First-principles data

- B2 YMg in Pm-3m: r²SCAN shear modulus G 26 GPa, Young's modulus (Y) 64 GPa [experiment: shear modulus 26.8 GPa (Voigt average from measured stiffnesses)]
- Cs2VF4 in I4/mmm: r2SCAN+U E_f -3.0 eV per atom
- HoVRu5Ge2 in P4/mmm: PBE E_f -0.3 eV per atom
- manganese oxyhydroxide in P1, no. 1: PBE+U calculated band gap 0.3 eV
- EuSO3 in P2_1/m, no. 11: r2SCAN+rVV10 calculated minimum direct energy gap 0.75 eV
- triclinic CaGe2O5: r²SCAN electronic dielectric permittivity ε_el (r2SCAN meta-GGA) 3.54
- Ge5As2Te8 in P-3m1, no. 164: r2SCAN+rVV10 calculated band gap 0.0 eV
- potassium lanthanum fluoride in I4_1/amd, no. 141: r2SCANh E_f -4.0 eV per atom
- KIBr2 in Pa-3: r²SCAN magnetic moment 0.0 Bohr magnetons per atom
- Cu9O8 in Cmmm: r²SCAN mass density 6.27 g cm⁻³, energy relative to competing phases 43 meV/atom, cohesive energy 4.08 eV per atom
- CoF3 in R-3c: r²SCAN calculated minimum direct energy gap 1.10 eV
- scandium oxychloride in R-3m, no. 166: r2SCAN+rVV10 E_f -3.3 eV per atom [experiment: ScOCl (Pmmn): formation enthalpy -957.3 kJ/mol (298 K)]